{"compound": "Au2 In2 Mg1 Na1", "space_group": "No. 164", "method": "PET-MAD-S 1.6 (machine-learned potential)", "energy of formation [eV per atom]": -0.39}
{"compound": "KTlS", "space_group": "P3m1", "method": "GGA-PBEsol", "energy of formation [eV per atom]": -0.71}
{"compound": "Ge1 Y1 Zn2", "space_group": "No. 123", "method": "GGA-PBEsol", "lowest optical phonon at the zone centre (negative if imaginary) [cm⁻¹]": 69.12}
{"compound": "HfAlSe", "space_group": "P4/nmm", "method": "HSE06", "remark": "without LO-TO splitting", "top optical phonon [cm⁻¹]": 395}
{"compound": "Cr1 In2 N3", "space_group": "No. 12", "method": "GGA-PBEsol", "remark": "doubtful: the gap is so narrow that the bands may be inverted", "mean electron mass [electron masses]": 0.33}
{"compound": "Nb5 Ru1", "space_group": "No. 123", "system": "uniaxial ε_[100] = +1.6%, ε⊥ = 0", "method": "WC", "calculated band gap [eV]": 0.00}
{"compound": "Ag3NbSe2Te2", "space_group": "Cmm2", "method": "GGA-PBEsol", "static permittivity": 7.5}
{"compound": "B1 In4 N4 Sb1", "space_group": "No. 160", "system": "3 GPa", "method": "r²SCAN", "density [g/cm³]": 6.697, "mean distance to the nearest neighbour [Å]": 2.086, "mean distance from the N site to its 4 nearest neighbours [Å]": 2.074}